Compound  Symmetry  System  Method  Remark  Result
La5YAs6  C2/m, no. 12  neutral native yttrium interstitial, supercell size: 36 atoms  LDA  -  DOS within ~0.4 eV of E_F 0.248 states/eV per atom
TiTaNb2Co8  P-4m2  Sc substituting for Nb, 1 in 4  r²SCAN  -  DOS within ~0.4 eV of E_F 1.044 states/eV per atom; spin polarization around the Fermi energy -3.98 %; largest single-site spin moment (m_max) 1.414 μ_B
Ta4InC2As  P-6m2, no. 187  silicon substitutional on arsenic, 1 out of 4  HSE  -  DOS within ~0.4 eV of E_F 0.323 states/eV per atom
Mn4Co3  R-3, no. 148  neutral cobalt-on-manganese antisite (next to 8 Mn), supercell size: 28 atoms  GGA-PBEsol  doubtful  DOS within ~0.4 eV of E_F 0.850 states/eV per atom; spin polarization around the Fermi energy 67.06 %; net μ_spin per cell 53.76 μ_B; largest single-site spin moment (m_max) 2.728 μ_B
MoSi2-type Cr2Al  -  calcium substitutional on chromium, 1 out of 18  HSE  -  DOS within ~0.4 eV of E_F 0.434 states/eV per atom
Cu2RhSe4  P2/m, no. 10  neutral selenium monovacancy (next to 2 Cu and 2 Rh), supercell size: 28 atoms  r²SCAN  -  DOS within ~0.4 eV of E_F 0.411 states/eV per atom
TaNbW2  P4mm  -  r²SCAN  -  DOS within ~0.4 eV of E_F 0.684 states/eV per atom; mixing enthalpy with respect to P4/nmm NbW and P4/nmm TaW 0.334 meV per atom
Ti5TaAl6  Cmmm, no. 65  neutral aluminum-on-titanium antisite (next to 8 Al, 1 Ta and 3 Ti), supercell size: 36 atoms  LDA  -  DOS within ~0.4 eV of E_F 0.765 states/eV per atom
L12 Pt3Ag  Pm-3m, no. 221  iridium substitutional on platinum, 1 out of 24  BEEF-vdW  -  DOS within ~0.4 eV of E_F 0.873 states/eV per atom
ScMn2Al4  I4/mmm, no. 139  -  MS1  -  DOS within ~0.4 eV of E_F 0.497 states/eV per atom; spin polarization around the Fermi energy -22.58 %; largest single-site spin moment (m_max) 2.538 μ_B
delafossite PtCoO2  -  -  AM05+U  -  DOS within ~0.4 eV of E_F 0.192 states/eV per atom
Sc3PTe  P21/m, no. 11  selenium substitutional on tellurium, 1 out of 6  HISS  -  DOS within ~0.4 eV of E_F 0.502 states/eV per atom
Sc2MnCo2Al  C2/m, no. 12  -  AM05  -  DOS within ~0.4 eV of E_F 1.047 states/eV per atom; spin polarization around the Fermi energy -12.85 %; largest single-site spin moment (m_max) 1.943 μ_B
Ba2SrPt7B2  C2/m, no. 12  neutral boron monovacancy, supercell size: 36 atoms  HSE  -  DOS within ~0.4 eV of E_F 0.235 states/eV per atom
HfZrGa6  P4/mmm, no. 123  -  GGA-PBEsol  -  DOS within ~0.4 eV of E_F 0.393 states/eV per atom
Hf4Mn  I4/m  neutral Hf-on-Mn antisite, 25-atom cell  r²SCAN  -  DOS within ~0.4 eV of E_F 0.926 states/eV per atom
La4RhGa3  Pmm2, no. 25  zirconium substitutional on lanthanum (next to 7 Ga), 1 out of 16  HSE  -  DOS within ~0.4 eV of E_F 0.708 states/eV per atom
Ni6Pd2Sn3Sb  Pmm2, no. 25  -  HSE  -  DOS within ~0.4 eV of E_F 0.432 states/eV per atom
MgYAu4Zn2  R-3m, no. 166  lutetium substitutional on yttrium, 1 out of 4  r²SCAN  -  DOS within ~0.4 eV of E_F 0.345 states/eV per atom
Pd9CuSn2  P4/mmm, no. 123  arsenic substitutional on tin, 1 out of 4  HSEsol  -  DOS within ~0.4 eV of E_F 0.558 states/eV per atom
Mg3Y3Pt2Cu  P31m  -  r²SCAN  -  DOS within ~0.4 eV of E_F 0.695 states/eV per atom
PdAgTl2Cl6  Fm-3m, no. 225  neutral silver monovacancy, supercell size: 40 atoms  HSE  doubtful: the run may have ended in a false, metastable or unconverged electronic or spin state  DOS within ~0.4 eV of E_F 0.143 states/eV per atom
SnGe8Si  R3m, no. 160  aluminum substitutional on germanium (site 4 of 8), 1 out of 24  HSE  -  DOS within ~0.4 eV of E_F 0.101 states/eV per atom
Ti8Fe6IrRh  I4/mmm, no. 139  -  GGA-PBEsol  -  DOS within ~0.4 eV of E_F 0.764 states/eV per atom; spin polarization around the Fermi energy 17.79 %; G_VRH 79.50 GPa; Hill Young's modulus E_H 211.8 GPa; max. Γ phonon freq. (computed cell) 368.2 cm^-1; largest single-site spin moment (m_max) 0.372 μ_B
FePd2Ni5  I4/mmm, no. 139  neutral nickel monovacancy (next to 4 Fe and 8 Ni), supercell size: 32 atoms  GGA-PBEsol  -  DOS within ~0.4 eV of E_F 1.150 states/eV per atom; spin polarization around the Fermi energy -43.32 %; net μ_spin per cell 24.99 μ_B; largest single-site spin moment (m_max) 2.878 μ_B
WAl5  P6322, no. 182  -  LDA  -  DOS within ~0.4 eV of E_F 0.192 states/eV per atom
Zr5Te4  I4/m, no. 87  cobalt substitutional on zirconium (12-fold site), 1 out of 15  r²SCAN  -  DOS within ~0.4 eV of E_F 0.533 states/eV per atom; spin polarization around the Fermi energy -0.56 %; net μ_spin per cell 2.063 μ_B; largest single-site spin moment (m_max) 2.001 μ_B
Ni8Ge  I4/mmm, no. 139  -  GGA-PBEsol  -  DOS within ~0.4 eV of E_F 1.436 states/eV per atom; largest single-site spin moment (m_max) 0.348 μ_B
Ta2V3Rh  P63/mmc, no. 194  titanium substitutional on tantalum, 1 out of 12  r²SCAN  -  DOS within ~0.4 eV of E_F 0.891 states/eV per atom
SnSi6C2Ge5  P1  Sb substituting for Ge (site 1 of 5), 1 in 10  optB88-vdW  -  DOS within ~0.4 eV of E_F 0.144 states/eV per atom
CaZn  P63/mmc, no. 194  -  v2-sregTM  -  DOS within ~0.4 eV of E_F 0.728 states/eV per atom
Ca6Au5Cu  Cmmm, no. 65  -  HSE12s  -  DOS within ~0.4 eV of E_F 0.582 states/eV per atom